First-principles data

DFT-PBE gives a (110) slab of L21 Ni2MnSn (4.3 Å thick film) a mean distance to the nearest neighbour of 2.514 Å, a distance between the film's outermost nuclei of 2.652 Å and a shortest distance between two atoms of 2.470 Å. EAM (force field) gives Ag a longitudinal speed of sound in a polycrystal of 3.706 km/s, a transverse speed of sound in a polycrystal of 1.688 km/s and an elastic Debye temperature of 219.8 K. Experiment gives it a longitudinal speed of sound of 3650 m/s, or 3.65 km/s (298 K), a transverse speed of sound of 1.6 km/s (0.99 fine) and a Debye temperature of 212 K (from elastic constants). DFT-PBEsol predicts that a neutral Mo vacancy in MoRu (P-6m2) (under +1.6% of biaxial strain in the (0001) plane, 36-atom cell) has a density of states within about 0.4 eV of the Fermi level of 1.051 states/eV per atom. PET-OMat-S (machine-learned potential) predicts that Al6S7 (P21/m, #11) has a formation energy of -0.82 eV per atom. DFT (LDA) gives Ga_{Si} in Ta2Si (Ibam, #72) (doped at 1 in 8, biaxially strained by -1% in the (100) plane) a lattice constant a of 6.032 Å, a lattice constant b of 6.172 Å, a lattice constant c of 4.959 Å, a mean distance from the doped site to its 10 nearest neighbours of 2.596 Å and a change in volume per atom of 0.321 %. DFT-PBEsol gives SnGe2N4 (P21/m, #11) (remark: doubtful) a static dielectric constant of 13.1. vdW-DF-cx predicts that rutile NiF2 (P42/mnm) has a largest spin moment on one atom of 1.590 μB. Measurements on NiF2 (P42/mnm) find an ordered moment of 2 μB (tetragonal, for Ni, 23 K). PBE+D3(BJ) predicts that 1T-HfS2 (P-3m1) has a hole mass (harmonic mean over directions) of 0.657 m_e. DFT-PBE gives the (010) surface of Zr2NiP (P21/m) (5.5 Å film) a mean distance to the nearest neighbour of 2.464 Å, a distance between the film's outermost nuclei of 3.762 Å and a shortest distance between two atoms of 2.335 Å. PET-OMat-S (machine-learned potential) gives a (110) slab of Al2MnCu (P4/mmm, #123) (4.0 Å thick film) a surface energy of 1.47 J/m². PBE0@PBE gives a (11-20) slab of CdZrCSe (P3m1, #156) (6.0 Å thick film) an ionization energy of 4.25 eV. PBEsol+D3 gives a (100) slab of CaBe2Ge2 (P4/nmm, #129) (8.1 Å thick film) (remark: doubtful: it includes the strain energy of another functional's geometry) a surface energy of 1.28 J/m². revPBE predicts that a (110) thin film of GaSb (thickness ~9 Å, As replacing the outermost Sb atoms) has an ionization energy of 4.63 eV. MACE-MPA-0+D3(BJ) (machine-learned potential) predicts that a two-dimensional crystal of WSTe (R3m, #160) (1 ML) has a formation energy of -0.32 eV per atom. vdW-DF-C09 predicts that MgCd2Cl6 (P-31m) has a computed band gap of 3.82 eV. DFT-PBEsol predicts that WC (Cmcm, #63) has a lattice constant a of 3.023 Å, a lattice constant b of 9.784 Å, a lattice constant c of 2.968 Å, a density of 14.81 g/cm³, a mean distance to the nearest neighbour of 2.125 Å and a shortest distance between two atoms of 2.125 Å. Experimentally, WC (P-6m2) has a density of 15.7 g/cm³ (pore-free).